Simulation summary

DFT (r2SCAN) gives tetragonal Sc5GaTe4 (I4/m, #87) (under 0.5 GPa) a density of states within about 0.2 eV of the Fermi level of 0.485 states/eV per atom. r2SCAN+D3(BJ) predicts that monoclinic Hf2VSe4Te2 (Cm, #8) has a density of states within about 0.2 eV of the Fermi level of 0.285 states/eV per atom, a spin polarisation near the Fermi level of 53.80 % and a largest spin moment on one atom of 1.708 μB.